Computed values

r²SCAN+rVV10 gives TiCl4 adsorbed on pristine Mo(110) (supercell area of 1.12 nm²) (remark: the adsorbed molecule has a nearly broken bond) a shortest distance from the molecule's Ti to the surface's Mo of 2.65 Å, a shortest distance from the molecule's Cl to the surface's Mo of 2.50 Å, an elongation of the molecule's most stretched Ti-Cl bond on adsorption of 23 % and a net Bader charge of the adsorbed molecule of -1.25 e.